When a shorted metal-ferroelectric-metal structure of Pca2_1 Hf<sub>0.5</sub>Zr<sub>0.5</sub>O<sub>2</sub>(001) with Ti-terminated TiN(111) as top and bottom electrodes (8 cation planes thick, ordered alloy, rock-salt TiN strained to fit the film, abrupt single-domain model, polarization counted from cubic fluorite, at the interface that the polarization points toward) is calculated with r2SCAN+rVV10 (remark: not checked against measurements; the film became distorted at an interface; the film reconstructed here), the number of contacts per unit area between film O and electrode Ti atoms is 22.7 per nm², the minimum distance between O in the film and Ti in the electrode is 2.08 Å, the average O(film)–Ti(electrode) contact distance is 2.18 Å, the number of contacts per unit area between film Hf and electrode Ti atoms is 12.6 per nm², the minimum distance between Hf in the film and Ti in the electrode is 2.86 Å and the average Hf(film)–Ti(electrode) contact distance is 3.27 Å. When a shorted capacitor of tetragonal (P42/nmc) HfO2 (100) between Ti-ended TiN(111) electrodes (8 cation planes thick, clamped to the polar phase's lattice, pseudocubic indices, fourfold axis in the plane along the polar phase's long axis, rock-salt TiN strained to fit the film, abrupt single-domain model, at the narrower of its two interfaces) is calculated with r2SCAN+rVV10 (remark: not checked against measurements), the number of contacts per unit area between film O and electrode Ti atoms is 22.9 per nm², the minimum distance between O in the film and Ti in the electrode is 2.09 Å, the average O(film)–Ti(electrode) contact distance is 2.17 Å, the number of contacts per unit area between film Hf and electrode Ti atoms is 25.5 per nm², the minimum distance between Hf in the film and Ti in the electrode is 2.81 Å and the average Hf(film)–Ti(electrode) contact distance is 3.33 Å.